Calculated properties

At the PBEsol+DMFT level, PtNiS$_{4}$ (space group C2/m) shows a largest paramagnetic-state d-shell local moment at long times of 0.068 μ_B, an instantaneous d-shell moment (maximum over sites) of 1.020 μ_B and a ratio of the quasiparticle effective mass to the band mass of 1.088.
According to PBEsol+DMFT, V$_{3}$PtS$_{3}$Se$_{5}$ (space group P3m1) has a largest paramagnetic-state d-shell local moment at long times of 0.791 μ_B, an instantaneous d-shell moment (maximum over sites) of 1.939 μ_B and a ratio of the quasiparticle effective mass to the band mass of 1.712.
At the PBEsol+DMFT level, Nb$_{6}$C$_{2}$ON$_{3}$ (space group Cm) shows a largest paramagnetic-state d-shell local moment at long times of 0.053 μ_B, an instantaneous d-shell moment (maximum over sites) of 1.634 μ_B and a ratio of the quasiparticle effective mass to the band mass of 1.068.
According to PBEsol+DMFT, cubic MnV$_{2}$O$_{4}$ (in the unit cell of ZnV$_{2}$O$_{4}$) has a largest paramagnetic-state d-shell local moment at long times of 4.775 μ_B and an instantaneous d-shell moment (maximum over sites) of 4.799 μ_B.
At the PBEsol+DMFT level, Nb$_{4}$Mo$_{3}$Ir (space group Pmmm) shows a largest paramagnetic-state d-shell local moment at long times of 0.095 μ_B, an instantaneous d-shell moment (maximum over sites) of 1.732 μ_B and a ratio of the quasiparticle effective mass to the band mass of 1.086.
According to PBEsol+DMFT, D03 Fe$_{3}$Ge (+2.4% axial strain in the [111] direction) has a largest paramagnetic-state d-shell local moment at long times of 2.415 μ_B and an instantaneous d-shell moment (maximum over sites) of 2.656 μ_B.
According to PBEsol+DMFT, Nb$_{3}$Co$_{2}$Cu (space group P$\bar{3}$m1) has a largest paramagnetic-state d-shell local moment at long times of 0.160 μ_B, an instantaneous d-shell moment (maximum over sites) of 1.746 μ_B and a ratio of the quasiparticle effective mass to the band mass of 1.265.
At the PBEsol+DMFT level, Ru2Ni2Co (space group Immm) shows a largest paramagnetic-state d-shell local moment at long times of 0.545 μ_B, an instantaneous d-shell moment (maximum over sites) of 1.582 μ_B and a ratio of the quasiparticle effective mass to the band mass of 1.597.
At the PBEsol+DMFT level, Zr$_{2}$VAl$_{3}$ (space group R$\bar{3}$m) (-2.4% axial strain in the [0001] direction) shows a largest paramagnetic-state d-shell local moment at long times of 0.881 μ_B, an instantaneous d-shell moment (maximum over sites) of 2.130 μ_B and a ratio of the quasiparticle effective mass to the band mass of 1.392.
According to PBEsol+DMFT, LaTiNiAs$_{2}$ (space group I$\bar{4}$m2) (in the unit cell of SrTiNiAs$_{2}$) has a largest paramagnetic-state d-shell local moment at long times of 0.224 μ_B, an instantaneous d-shell moment (maximum over sites) of 1.621 μ_B and a ratio of the quasiparticle effective mass to the band mass of 1.191.
At the PBEsol+DMFT level, MnAu$_{4}$ (space group I4/m) shows a largest paramagnetic-state d-shell local moment at long times of 3.942 μ_B and an instantaneous d-shell moment (maximum over sites) of 4.023 μ_B.
At the PBEsol+DMFT level, Nb$_{4}$GaC$_{2}$P (space group P$\bar{6}$m2) shows a largest paramagnetic-state d-shell local moment at long times of 0.079 μ_B, an instantaneous d-shell moment (maximum over sites) of 1.693 μ_B and a ratio of the quasiparticle effective mass to the band mass of 1.067.
At the PBEsol+DMFT level, CaNiO2 (space group Cmcm) shows a largest paramagnetic-state d-shell local moment at long times of 1.797 μ_B and an instantaneous d-shell moment (maximum over sites) of 1.855 μ_B.
According to PBEsol+DMFT, NbN (space group I4$_{1}$md) (-2.4% biaxial strain parallel to (001)) has a largest paramagnetic-state d-shell local moment at long times of 0.053 μ_B and an instantaneous d-shell moment (maximum over sites) of 1.569 μ_B.
At the PBEsol+DMFT level, FeSi (space group Pm$\bar{3}$m) (+1% biaxial strain parallel to (001)) shows a largest paramagnetic-state d-shell local moment at long times of 0.118 μ_B, an instantaneous d-shell moment (maximum over sites) of 1.560 μ_B and a ratio of the quasiparticle effective mass to the band mass of 1.293.
At the PBEsol+DMFT level, MgMnP (space group P4/nmm) shows a largest paramagnetic-state d-shell local moment at long times of 2.393 μ_B and an instantaneous d-shell moment (maximum over sites) of 2.854 μ_B.
At the PBEsol+DMFT level, Rh2AuAl (space group P4/mmm) shows a largest paramagnetic-state d-shell local moment at long times of 0.142 μ_B, an instantaneous d-shell moment (maximum over sites) of 1.183 μ_B and a ratio of the quasiparticle effective mass to the band mass of 1.220.
At the PBEsol+DMFT level, FeVF$_{6}$ (space group Fm$\bar{3}$m) (in the unit cell of FeNbF$_{6}$) shows a largest paramagnetic-state d-shell local moment at long times of 4.865 μ_B and an instantaneous d-shell moment (maximum over sites) of 4.878 μ_B.
At the PBEsol+DMFT level, VSiC$_{2}$ (space group R3m) shows a largest paramagnetic-state d-shell local moment at long times of 0.205 μ_B, an instantaneous d-shell moment (maximum over sites) of 1.695 μ_B and a ratio of the quasiparticle effective mass to the band mass of 1.196.
At the PBEsol+DMFT level, TiIn$_{3}$ (space group I4/mmm) shows a largest paramagnetic-state d-shell local moment at long times of 0.247 μ_B, an instantaneous d-shell moment (maximum over sites) of 1.723 μ_B and a ratio of the quasiparticle effective mass to the band mass of 1.230.
According to PBEsol+DMFT, RuCo2Ni2 (space group R-3m) (+1.6% biaxial strain in the (0001) plane, other dimensions held) has a largest paramagnetic-state d-shell local moment at long times of 1.082 μ_B, an instantaneous d-shell moment (maximum over sites) of 1.728 μ_B and a ratio of the quasiparticle effective mass to the band mass of 2.554.
According to PBEsol+DMFT, Ag$_{2}$CoAl$_{3}$ (space group P4/mmm) has a largest paramagnetic-state d-shell local moment at long times of 0.344 μ_B, an instantaneous d-shell moment (maximum over sites) of 1.338 μ_B and a ratio of the quasiparticle effective mass to the band mass of 1.485.
According to PBEsol+DMFT, BaRuP (space group P4/nmm) has a largest paramagnetic-state d-shell local moment at long times of 0.046 μ_B, an instantaneous d-shell moment (maximum over sites) of 1.425 μ_B and a ratio of the quasiparticle effective mass to the band mass of 1.044.
At the PBEsol+DMFT level, TiPtZn (space group Cmcm) shows a largest paramagnetic-state d-shell local moment at long times of 0.103 μ_B, an instantaneous d-shell moment (maximum over sites) of 1.624 μ_B and a ratio of the quasiparticle effective mass to the band mass of 1.148.